DFT results

isolated slab with 8 metal-atom layers built from bulk ferroelectric Pca21 ZrO2 in the (011) orientation, polar axis c, with 1 × (O replaced by N on the positive face and H⁺ added on the negative face) per 38 Å² cell by LDA on r2SCAN+rVV10 geometries (remark: not checked against measurements; the bare film is only metastable) -> total-energy change from the pristine slab per charge pair introduced at the surfaces, with NH3 as reactant and H2O as product (negative = exothermic) 0.376 eV